We ran DFT-HSE06 on LiAgBiAsO6 (space group R3) and found that its calculated band gap is 1.7 eV. When MgZrN2 (space group I41/amd) is calculated with DFT-HSE06, the calculated band gap is 1.6 eV.